Crystal	Space group	System	Method	Remark	Result
SiH3/Ru(0001) with 1.9 acac nm⁻² preadsorbed	-	1.59 nm² cell, acac: acetylacetonate	rev-vdW-DF2	this method missed its lab check on clean surfaces; a bond is so stretched that an adsorbate may be little more than its pieces	formation energy relative to SiH4(g) and H2(g) -2.33 eV
scission of surface-bound CH3CH into surface-bound CH3 and CH on Mo(321)	-	-	RPBE//rev-vdW-DF2	not checked against measurements	energy change of the surface reaction, each species adsorbed on its own -0.83 eV
NH2/NH-terminated amorphous Si3N4 (4.3 NH2/nm², 4.3 NH/nm²)	-	reaction [C5H7O2]* + HfCl4 → Cl* + [C5H7O2]HfCl3 at a full inhibitor layer of acetylacetone (enol) (bound by Hacac + NH2* → C5H7O2* + NH3; 3.4 per nm²), less one molecule per cell,, in-plane cell area 1.16 nm²	ωB97M-V//r²SCAN+rVV10	not checked against measurements; its edge-sharing tetrahedra may be unusually reactive; one patch of a glass that a learned potential made; the separated products may be too high; the slab has a lower form	net reaction energy with reactants and products at infinite separation -0.19 eV
CCCC* -> 2 C2* on Si-terminated tetragonal WSi2(112)	-	-	harmonic transition-state theory on optB88-vdW//rev-vdW-DF2	the same calculation in rev-vdW-DF2 missed its lab check on barriers; the saddle has no imaginary mode on a rigid slab; the surface itself rearranges	log10 of the forward rate constant in s⁻¹ at 200 °C -4.7; log10 of the forward rate constant in s⁻¹ at 300 °C -1.5; log10 of the forward rate constant in s⁻¹ at 400 °C 0.9; log10 of the site-normalized backward rate constant in s⁻¹ at unit coverages, 300 °C 5.0
SiO* on Al-terminated RuAl(100)	-	-	optB88-vdW//rev-vdW-DF2	the same calculation in rev-vdW-DF2 missed its lab check	surface binding energy of the adsorbate, E_b (negative if bound) -2.52 eV; reaction energy to form it from the gases H2O, SiH4 and H2 -1.29 eV
clean InAs(110)	-	reaction Al(CH3)3(g) → Al(CH3)2* + CH3* (dissociative adsorption; Al(CH3)2 goes to the As atom and CH3 to the In atom) at two bonded surface atoms (bare In and bare As), 1.57 nm² cell	transition-state theory on HSE06-D3(BJ)//r²SCAN+rVV10	r2SCAN+rVV10 missed its lab check on barriers	log10(rate/s⁻¹) per free site from the gas at 1 Torr, 700 °C 4.2; log10 of the rate constant in s⁻¹ from the adsorbed state at 400 °C 9.0; log10 of the rate constant in s⁻¹ from the adsorbed state at 550 °C 9.7; log10 of the rate constant in s⁻¹ from the adsorbed state at 700 °C 10.2
4H-SiC	P63mc	H migration by the interstitial mechanism, path: the lowest for long-range travel within one plane, charge +1	r2SCAN meta-GGA	a rival form or path lies close; not checked against measurements	migration barrier at a hydrostatic volumetric strain of -1.5% 0.543 eV; migration barrier at a hydrostatic volumetric strain of +1.5% 0.575 eV; E_m at -2% biaxial (001) in-plane strain 0.486 eV; migration energy at -1% strain under uniaxial stress along [100], most favorable orientation 0.515 eV; migration energy at +1% strain under uniaxial stress along [100], most favorable orientation 0.588 eV
am-InGaZnO4	-	O atom (neighbours In at 2.09 Å (which has 5 O), In at 2.11 Å (6 O), In at 2.12 Å (6 O); 2.71 Å from the defect) at interstitial H (charge -1; as H on metal; nearest metals Zn at 1.7 Å, In at 1.9 Å, Zn at 2.4 Å, In at 3.1 Å and Ga at 3.5 Å)	r2SCAN meta-GGA	not checked against measurements; a learned potential made the glass; usually not the lowest form at this charge; without the cell's charged background, about 0.2 eV higher per unit of positive charge; with the core hole its sign may differ	initial-state O 1s binding energy relative to the average for oxygen in the defect-free film -0.70 eV; ΔE_B(O 1s, initial state) with respect to the same site in the defect-free cell -0.42 eV
hexagonal Ba1 Ga1 Ge1	P63/mmc, No. 194	relaxed using the r2SCAN functional	PBEsol + Boltzmann transport with a constant relaxation time	the same calculation in r2SCAN missed its lab check on Hall coefficients for a constant mean free path; a component's sign depends on the scattering that is assumed	ordinary low-field Hall coefficient R_H for B ∥ a at 295 K (negative for electrons) 1.37 ×10⁻¹⁰ m³/C; initial slope dρ_H/dB of the ordinary Hall resistivity at 295 K for B ∥ c (negative if electron-like) -18.8 ×10⁻¹⁰ m³/C; direction-averaged ordinary low-field Hall coefficient R_H at 295 K (negative for electrons) -5.34 ×10⁻¹⁰ m³/C
tetragonal (P42/nmc) Hf0.5Zr0.5O2 with Mg on 3.12% of the cation sites and compensating vacancies on 1.56% of the O sites	-	clamped to the polar phase's (001) plane at -3% biaxial strain, in its own lowest orientation, one quasi-random Zr16Hf15MgO63 cell	r²SCAN+rVV10	-	mean BEC of Mg 2.30 e; mean BEC of Hf 5.27 e; mean BEC of Zr 5.39 e; mean BEC of O -2.66 e
initially bare Ir(111), after adsorbing 11.8 Cl per nm²	-	reaction 1/2 Cl2(g) → Cl(surface), 0.76 nm² cell	RPBE//r²SCAN+rVV10	r2SCAN+rVV10 missed its lab check; a rebuilt layer, which a real surface needn't reach	coverage-averaged reaction energy, 0 → this coverage -0.80 eV; average reaction energy from 7.9 per nm² to this coverage -0.27 eV
magnesia	-	Cu on the Mg site, q = -1, defect density 1×10²⁰ cm⁻³, RTA at 300 K, without phonon-carrier scattering	r²SCAN + T-matrix and Boltzmann transport	this method missed its lab check on dopants that give free carriers; the defect's scattering is probably a little low	ν at 50% cumulative κ_L 6.5 THz; MFP below which phonons contribute 50% of the lattice thermal conductivity 30 nm